compound; space group; case; functional; remark; result
Si-terminated C54 TiSi2(111) slab with Ag substituted at one Si site 3.1 Å below the surface; -; indexed with a < b < c; rev-vdW-DF2; the clean surface is partly reconstructed; "height of Ag above the clean surface's top atoms -3.05 Å; displacement of Ag from the lattice site 0.07 Å; distance from Ag to the nearest Si 2.59 Å; distance from Ag to the nearest Ti 2.71 Å; Bader charge of Ag -0.61 e; largest displacement of a host atom 0.22 Å"
InGaZnO4 (R3m) with Mg on 11.1% of the Zn sites (1.4×10²¹ cm⁻³); -; crystal with Ga and Zn in separate layers, periodic array of neutral dopants, at the undoped r2SCAN lattice, no spin-orbit coupling; r2SCAN meta-GGA; not checked against measurements; dopant scattering potential for electrons (rms matrix element times cell volume, between states 0.73 Å⁻¹ apart and 1.51 eV from the band edge) 16 eV Å³
gas-phase ion-pair formation e⁻ + PhNHMe → C7H8N⁺ (SMILES C[N]c1ccccc1) + H⁻ + e⁻; -; parent molecule: N-methylaniline; CCSD(T)//ωB97X-D3(BJ); not checked against measurements; thermochemical threshold energy at 0 K 10.69 eV
a-Si3N4 surface bearing 4.3 NH2 groups and 4.3 NH groups per nm²; -; "reaction [C2H3O2]* + Mo(cht)(CO)3 → [C2H3O2]Mo(cht)(CO)2* + CO (Mo(cht)(CO)3 = tricarbonyl(cycloheptatriene)molybdenum) at a full inhibitor layer of acetic acid (bound by AcOH + NH2* → C2H3O2* + NH3; 4.3 per nm²), 1.16 nm² slab cell, gas phase at 10 Pa"; transition-state theory on HSE06-D3(BJ)//r2SCAN+rVV10; "not checked against measurements; an unconfirmed saddle; its edge-sharing tetrahedra may be unusually reactive; one patch of a glass that a learned potential made; the slab has a lower form; with estimated vibrations"; "Arrhenius activation energy of the reaction from the adsorbed state (250 °C) 1.86 eV; log10 of the rate constant of the reaction from the adsorbed state in s⁻¹ (250 °C) -4.9; log10 of the reverse rate constant in s⁻¹ (250 °C) 8.3; log10 of the reaction probability per collision (250 °C) -15.4"
gaseous AlH2(CH3CH(CH3)O); -; at 10 Pa with 100 Pa N2 as the bath gas; unimolecular rate theory on r2SCAN-D4//PBE0-D3(BJ); the same calculation in ωB97M-V missed its lab check on main-group rates; "log10 of an upper bound on the total one-step unimolecular decomposition rate in s⁻¹ (100 °C) -6.4; log10 of an upper bound on the total one-step unimolecular decomposition rate in s⁻¹ (200 °C) -2.1; log10 of an upper bound on the total one-step unimolecular decomposition rate in s⁻¹ (300 °C) 0.9; log10 of an upper bound on the total one-step unimolecular decomposition rate in s⁻¹ (400 °C) 3.0; temperature at which an upper bound on the total one-step unimolecular decomposition rate reaches 0.01 s⁻¹ 205 °C"
otherwise H-covered Si(001)-2×1; -; "band of the bend of CH bonded to C and Si (the highest in wavenumber of 3 such; one mode per cell) at the reacting site after the step C2H2(g) → C2H2* (at the two atoms of one dimer (bare Si and bare Si)), 2.4 nm² cell"; r2SCAN+rVV10; the product may have lower forms; "harmonic wavenumber 1253 cm-1; harmonic wavenumber with D in place of H 1035 cm-1"
reaction Ru(C6H6)(chd)(g) + 6 N2H4(g) → Ru(s) + 12 HCN(g) + 13 H2(g); -; chd: 1,3-cyclohexadiene; ωB97M-V with measured sublimation enthalpies; this method missed its lab check; reaction enthalpy at 298 K 8.99 eV
gas-phase dissociative ionization e⁻ + GeCl2(PMe3) → GeCl2 + PMe3⁺ + 2 e⁻; -; -; ωB97M-V//ωB97X-D3(BJ); not checked against measurements; thermochemical threshold energy at 0 K 8.86 eV
AlP; F-43m; As on P's site at the intrinsic stacking fault on (111), charge 0, relative to its site in the bulk; r2SCAN (VASP); not checked against measurements; "site energy (0.4 Å from the fault's middle towards the anion face, in hexagonal stacking) -0.006 eV; site energy (2.8 Å from the fault's middle towards the cation face, in hexagonal stacking) -0.005 eV; site energy (3.6 Å from the fault's middle towards the anion face, in cubic stacking) -0.002 eV; site energy (5.9 Å from the fault's middle towards the cation face, in cubic stacking) -0.001 eV; site energy (9.9 Å from the fault's middle towards the anion face, in cubic stacking) 0.000 eV"
reaction RhF2Cl(g) + e⁻ → RhF2⁺(g) + Cl(g) + 2e⁻; -; -; ωB97M-V//ωB97X-D3(BJ); not checked against measurements; thermochemical threshold energy at 0 K 12.63 eV
HfO2 + 6.25 at.% Si (cation basis), orthorhombic Pbca, antipolar; -; epitaxially strained to the (001) plane of the polar phase at +1% biaxial strain, in its own lowest-energy orientation, single Hf30Si2O64 SQS; r2SCAN+rVV10; -; "volume per cation site 33.04 Å³; mean in-plane stress (positive if tensile) 4.8 GPa"
amorphous multicomponent oxide with In, Ga and Zn cations in a mole ratio of 1:2:1; -; O atom (bonded to 1 In and 2 Ga at 1.81 to 2.19 Å), defect-free, melt-quenched sample 3; LAK on r2SCAN geometries; "such values missed their lab check; a learned potential made the glass"; quadrupole coupling C_Q of ¹⁷O 5.17 MHz
gas-phase reaction OsO3 → OsO2 + O; -; -; PBE0-D3(BJ); not checked against measurements; "bond dissociation enthalpy at 298 K 578.0 kJ/mol; reaction entropy at 298 K and 1 bar 155 J/(mol K)"
Al-for-Hf substitution in a monoclinic HfO2(010) stack with TiN(001) electrodes on both sides; -; distance to the outermost electrode plane 5.7 Å, interface 1, in HfO2 (monoclinic), coordination 6 O, sheet density 9.4×10¹³ cm⁻²; r2SCAN meta-GGA; "one site in one model; includes another atom's leaving its site; the charge is unsure"; charge state at the electrode's Fermi level -1 e
alpha-Al2O3; R-3c; Sr_{Al} center; HSE06 hybrid DFT; "a lower state may be missing; a charge may not be stable; not checked against measurements"; "zero phonon line (electron capture at charge 0) 6.84 eV; relaxation energy (electron capture at charge 0) 1.67 eV; mean phonon energy (electron capture at charge 0) 90 meV; lower bound on the Huang Rhys factor (electron capture at charge 0) 18.5; classical barrier to nonradiative capture (electron capture at charge 0) 4.00 eV; emission peak if radiative (electron capture at charge 0) 5.17 eV"
polar orthorhombic (Pca21) ZrO2 with Ce on 6.25% of the cation sites; -; (001) thin film, in-plane biaxial strain -1%, one Zr30Ce2O64 quasirandom supercell, homogeneous ferroelectric switching along the polar/spacer layer-exchange path; r2SCAN+rVV10; "this method missed its lab check; real films switch at far lower fields"; "intrinsic coercive field from the path's steepest slope (forward) 8.8 MV/cm; intrinsic coercive field from the path's steepest slope (backward) 8.8 MV/cm"
gaseous ReO3Me; -; name: methyltrioxorhenium; ωB97X-D3(BJ); -; "Hirshfeld charge on the Re atom 0.86 e; Hirshfeld charge on each O atom -0.29 e; Hirshfeld charge on the methyl ligand 0.01 e"
near-interface interstitial H atom in the pseudomorphic Al0.25Ga0.75N-on-GaN(0001) stack; -; 5.2 Å into the Al0.25Ga0.75N from interface 2, the N face, (000-1), of GaN against Al0.25Ga0.75N, bonded to 1 Ga + 1 N at charge +1, bonded to 3 Ga at charge -1; HISS; "one site in one model; one charge is only metastable; the same calculation in HSE06 missed its lab check"; transition level above valence band of GaN (+1/0) 4.18 eV
holes self-trapped as a peroxide in the +2 charge state in amorphous indium gallium oxide (In:Ga atomic ratio 2:1); -; localized within a few Å of an O site at the valence band maximum, originally coordinated by one Ga (1.88 Å) and two In (2.09, 2.55 Å), Fermi level at the CBM, referenced to the defect-free film; HSE06 hybrid DFT; "a learned potential made the glass; not checked against measurements, and a related check on crystals missed; one site in one model"; formation energy (charge +2) 2.29 eV
cubic diamond (C); -; Pt_{C} center, q = +2, n_def = 1 × 10²⁰ cm⁻³, no scattering by free carriers; r2SCAN + T-matrix and Boltzmann transport; this method missed its lab check on dopants that give free carriers; "lattice thermal conductivity at 200 K 510 W/(m K); lattice thermal conductivity at 400 K 467 W/(m K); lattice thermal conductivity at 600 K 422 W/(m K)"
a-ZrO2/a-Al2O3 stack; -; "Zr atom (bonded to 7 O at 2.01 to 2.72 Å; 3.9 Å from the defect's centre; 1.6 Å into the amorphous ZrO2 from the interface) at interstitial H (charge +1; 1.6 Å into the amorphous Al2O3 from the interface) in a stack"; HSE06 ΔSCF; "atoms' shifts narrowly missed their lab check; one small model of the interface"; core-level Zr 3d binding-energy shift (relative to the same atom without the defect) 0.31 eV
antipolar orthorhombic (Pbca) Hf0.5Zr0.5O2 with La on 6.25% of the cation sites and compensating vacancies on 1.56% of the O sites; -; clamped to the polar phase's (001) plane at -2% biaxial strain, in its own lowest orientation, one quasi-random Hf15Zr15La2O63 cell; DFT-LDA; not checked against measurements; calculated band gap (counting any defect levels) 3.59 eV
reaction of Co(tmeda)Cl2* with AlH2* to form Co(tmeda)Cl* and AlH2Cl* on Al/Co-terminated CoAl(110); -; tmeda: tetramethylethylenediamine; rev-vdW-DF2; "this method missed its lab check; only an estimate, as no saddle converged; further bonds break past the saddle"; activation barrier from the separately adsorbed reactants 0.81 eV
C adatom on a freestanding 2H-MoTe2 monolayer; -; -; HSE06 hybrid DFT; "the same atoms are lower as another defect; not checked against measurements"; binding energy of the free neutral atom to the sheet (positive if bound) 2.96 eV